DFT results

When GaAl3N2P2 (Pm) is calculated with GGA-PBEsol (remark: doubtful), the static dielectric constant is 12.4.
When Sr3GeO (Imma) is calculated with GGA-PBEsol, the formation energy per atom is -1.48 eV/atom.